At the r2SCAN+U shifted to the HSE06 gap level, RbSrUBr₆ in P3̄1c, trigonal shows an index of refraction at 589 nm for light polarized perpendicular to the c-axis of 1.74 and a c-axis refractive index at 589 nm of 1.72. According to r2SCAN+rVV10, In₂Nb₃S₆ in R32, rhombohedral has a C_abs/V of a small sphere in water (400–700 nm) of 8.9 μm²/μm³ and a C_abs/V of a small sphere in water (700–1350 nm) of 2.0 μm²/μm³. According to DFT (r2SCAN), FeRh₄Ir₄ in I4/mmm, tetragonal has a N(EF) with SOC of 1.02 per eV per atom and a cohesive energy including spin-orbit coupling of 5.75 eV atom⁻¹. At the r2SCAN+rVV10 shifted to the HSE06 gap level, Ca₅PbBr₁₂ in C2/m, monoclinic shows a direct-transition absorption onset at α = 1 × 10⁴ cm⁻¹ of 4.77 eV, a calculated onset–gap separation (E_onset − E_gap) of 0.02 eV, a direct-transition absorption onset at α = 10 × 10⁴ cm⁻¹ of 5.37 eV, a direct absorption coefficient at 589 nm of 0.00 per μm and an ideal solar cell efficiency for a 0.5 μm thick absorber with direct absorption only of 0.0 %. At the DFT (r2SCAN) level, Sr₃Au₂Zn₄ in C2/m, monoclinic shows a partial DOS of Sr 4d states at EF per eV and Sr atom of 0.80, a partial DOS of Au 5d states at EF per eV and Au atom of 0.048 and a partial DOS of Zn 3d states at EF per eV and Zn atom of 0.005. According to DFT (r2SCAN), Na₃MnTi₂Se₆ in P1̄, triclinic has an E_f of -1.30 eV atom⁻¹. At the DFT (r2SCAN) level, LiTCB in P4̄3m, cubic shows an electric field gradient Vzz at Li of 0.00 ×10²¹ V/m², an electric field gradient Vzz at B of 0.00 ×10²¹ V/m², an electric field gradient Vzz at C of -4.75 ×10²¹ V/m², a C-site field-gradient asymmetry parameter of 0.00, an electric field gradient Vzz at N of -8.33 ×10²¹ V/m² and a N-site field-gradient asymmetry parameter of 0.00. At the r2SCAN+U+rVV10 level, Sr₂FeO₃I in P4/nmm, tetragonal shows a magnitude of the Fe spin magnetic moment with spin-orbit coupling of 3.76 μB. At the r2SCAN+rVV10 level, C₁₅H₂₀O₄ in P2₁, monoclinic shows an average C Bader charge of 0.23 e, an average H Bader charge of 0.06 e and an average O Bader charge of -1.19 e. According to DFT (r2SCAN), Y₂Pt₅B in Cm, monoclinic has a calculated Eg (with SOC) of 0.00 eV. At the r2SCAN+rVV10 shifted to the HSE06 gap level, RaLaBr5 in C2/c shows a refractive index at 589 nm at 40° to the c axis of 1.97, a nb(589 nm) of 2.02 and a principal refractive index at 589 nm (43° from a) of 2.02. According to DFT (r2SCAN), Pt₃Se₂ in R32, rhombohedral has a ρλ figure of merit along the worst transport axis of 22.4 ×10⁻¹⁶ Ω m².